crystal	space group	system	method	remark	result
4H-SiC	P63mc	vacancy of Si next to interstitial H, 4H polytype, charge -2, spin 1/2, on the quasi-cubic site of Si, about C1 symmetry, nucleus: H with 1 C at 1.10 Å, part of the defect, 2.56 Å from the atom with the most spin	DFT-HSE06	-	¹H isotropic hyperfine coupling constant 2.12 MHz; electron–nuclear dipolar coupling A_dip of ¹H (A∥ = A_iso + 2A_dip) 4.31 MHz; site spin magnetisation (Voronoi-cell integration) 0.019 electrons; s-orbital spin population in the atom's PAW sphere 0.001 electrons
alpha-Al2O3	R-3c	defect pair of an aluminum vacancy and interstitial hydrogen, charge 0, spin 1, about C1 symmetry, nucleus: H with 1 O at 0.98 Å, part of the defect, 3.22 Å from the atom with the most spin	DFT-HSE06	the ground state is unsure	¹H isotropic hyperfine coupling constant -0.24 MHz; electron–nuclear dipolar coupling A_dip of ¹H (A∥ = A_iso + 2A_dip) 2.70 MHz; site spin magnetisation (Voronoi-cell integration) 0.004 electrons
beta-Si3N4	-	defect pair of a nitrogen vacancy and interstitial hydrogen, charge -3, spin 1/2, on the N site with 3 Si at a mean 1.74 Å, about Cs symmetry, nucleus: H with 1 Si at 1.57 Å, part of the defect, 1.57 Å from the atom with the most spin	r²SCAN on HSE06 geometries	-	¹H isotropic hyperfine coupling constant -8.30 MHz; electron–nuclear dipolar coupling A_dip of ¹H (A∥ = A_iso + 2A_dip) 3.13 MHz; site spin magnetisation (Voronoi-cell integration) 0.013 electrons
monoclinic HfO2	-	defect pair of interstitial fluorine and interstitial hydrogen, charge +1, spin 1/2, about C1 symmetry, nucleus: H with 1 O at 0.97 Å and 1 Hf at 2.41 Å, part of the defect, 4.39 Å from the atom with the most spin	DD-PBE0 on HSE06 geometries	-	¹H isotropic hyperfine coupling constant 0.16 MHz; electron–nuclear dipolar coupling A_dip of ¹H (A∥ = A_iso + 2A_dip) 0.82 MHz; site spin magnetisation (Voronoi-cell integration) 0.000 electrons